We ran PET-OMAD-S (machine-learned potential) on hexagonal Re3Ru5 [P-6m2] and found that its bulk modulus is 328 GPa.
When rhombohedral Zr2In2N [R-3m] is calculated with MACE-MPA-0 (machine-learned potential), the bulk modulus is 109 GPa.
We ran PET-OMat-S (machine-learned potential) on TaTi2CN2 [Cm] and found that its bulk modulus is 254 GPa.
When hexagonal HfPtGa [P-6m2] is calculated with DFT (PBEsol), the bulk modulus is 170 GPa.
When rhombohedral Cd3ZnSeTe3 [R3m] is calculated with DFT (PBEsol), the bulk modulus is 45 GPa.
When rhombohedral TiTaAgC [R3m] is calculated with PET-MAD-S 1.6 (machine-learned potential), the bulk modulus is 153 GPa.
We ran DFT (PBEsol) on tetragonal Ir3Zn [P4/mmm] and found that its bulk modulus is 284 GPa.
We ran HSE03 on Rb3YCl6 [R-3] and found that its bulk modulus is 14 GPa.
We ran DFT (PBEsol) on cubic SrHfIrAl [F-43m] and found that its bulk modulus is 120 GPa.
We ran DFT (PBEsol) on CsTlZrF6 [P312] and found that its bulk modulus is 15 GPa.
We ran DFT (PBEsol) on orthorhombic ZrHfNiSi3 [Amm2] and found that its bulk modulus is 135 GPa.
When half-Heusler ScPdBi [F-43m] is calculated with DFT (PBEsol), the bulk modulus is 98 GPa.
When tetragonal Sc5Co4Pt [P4/mmm] is calculated with PET-OMat-S (machine-learned potential), the bulk modulus is 116 GPa.
We ran MACE-MPA-0 (machine-learned potential) on hexagonal HfCuIn [P6_3/mmc] and found that its bulk modulus is 110 GPa.
When MgCuNiAl [F-43m] is calculated with DFT (PBEsol), the bulk modulus is 119 GPa.
When monoclinic Zn4STe3 [C2/m] is calculated with PET-OMat-S (machine-learned potential), the bulk modulus is 42 GPa.
We ran PET-OMAD-S+D3(BJ) (machine-learned potential) on trigonal RbSrSbCl6 [P312] (remark: doubtful: it relaxed to a cell whose proportions differ from the given one's by over 8%) and found that its bulk modulus is 16 GPa.
We ran DFT (PBEsol) on tetragonal RhCuAl4 [P4/mcc] and found that its bulk modulus is 108 GPa.
When tetragonal TiIr4Al5 [P4/mmm] is calculated with DFT (PBEsol), the bulk modulus is 198 GPa.
We ran DFT (r2SCAN) on FeB-type TiSi [Pnma] and found that its bulk modulus is 155 GPa.
We ran MACE-MPA-0 (machine-learned potential) on tetragonal BaBe2Sb2 [I4/mmm] (remark: doubtful: the cell is unstable against strain in DFT) and found that its bulk modulus is 56 GPa.
When tetragonal TaW7 [P4/mmm] is calculated with GFN1-xTB (tight binding), the bulk modulus is 322 GPa.
When triclinic GaAsSSe3 [P1] is calculated with PET-MAD-S 1.6 (machine-learned potential), the bulk modulus is 21 GPa.
We ran DFT (PBEsol) on tetragonal Ca2PdSn [P4/mmm] and found that its bulk modulus is 50 GPa.
When LaHf2Zn3In6 [C2/m] is calculated with DFT (PBEsol), the bulk modulus is 82 GPa.
We ran hybrid DFT (HSE06) on CsK2TlCl4 [P2/m] and found that its bulk modulus is 16 GPa.
We ran hybrid DFT (HSE06) on tetragonal Mg2Y2CuAu3 [I4mm] and found that its bulk modulus is 76 GPa.
We ran PET-OMat-S (machine-learned potential) on tetragonal MoVIr2 [P4/mmm] and found that its bulk modulus is 273 GPa.
We ran hybrid DFT (HSE06) on tetragonal WRu3Al2 [P4/mmm] and found that its bulk modulus is 249 GPa.
We ran MACE-MPA-0 (machine-learned potential) on rhombohedral SrNiAuGa [R3m] and found that its bulk modulus is 51 GPa.
When ZrNb2MoS8 [P3m1] is calculated with rVV10, the bulk modulus is 50 GPa.
When tetragonal GeNb2SiSb2 [P-4m2] is calculated with PET-OMat-S (machine-learned potential), the bulk modulus is 122 GPa.